Mg$_{16}$AuAl$_{12}$ (Cm, monoclinic) / DFT (r2SCAN) / ΔH$_{f}$ -0.06 eV per atom
TiTaPd$_{4}$ (P4/mmm, tetragonal) / DFT (r2SCAN) / elastic stiffness constant C$_{11}$ 246 GPa / elastic stiffness constant C$_{12}$ 206 GPa / elastic stiffness constant C$_{13}$ 148 GPa / elastic stiffness constant C$_{33}$ 311 GPa / elastic stiffness constant C$_{44}$ 78.7 GPa / elastic stiffness constant C$_{66}$ 123 GPa